r2SCAN meta-GGA gives cleavage fracture along a (111) sheet of He_i defects in Si [Fd-3m] (1.95 He atoms/nm² (1 per 4 primitive surface cells), charge-neutral supercell, cleaved between atomic layers 2.36 Å apart) (remark: not checked against measurements; may depend on the slab's thickness; less certain, as the guest may lift the face's reconstruction) a change in the relaxed work of separation per He atom (its segregation energy from the crystal to the new surface, negative if it embrittles) of -1.18 eV, a relative change in the relaxed work of separation (from the pure crystal's) of -12.2 % and a relaxed work of separation (both faces together) of 2.66 J/m².